Formula & Space group & Case & Functional & Result \\
\hline
NaCaTa2O6 & Amm2 & - & r2SCAN+rVV10 & plasma energy (minimum over polarisation directions) 0.71 eV; flat-surface absorptance averaged over the solar spectrum 73 %; negative of the ratio of the real to the imaginary part of the permittivity at 633 nm 0.00; reflectance (633 nm) 26 % \\
Sr$_2$PtSiC$_6$ & P-6m2, hexagonal & wavelength: 633, thickness: 10 & PBEsol & plasma energy (minimum over polarisation directions) 0.92 eV; ω$_p$,mid/ω$_p$,max (principal values) 1; reflectance (633 nm) 64 %; negative of the ratio of the real to the imaginary part of the permittivity at 633 nm 1.08; lightness index L* 79; a* (+ red, − green) -4 \\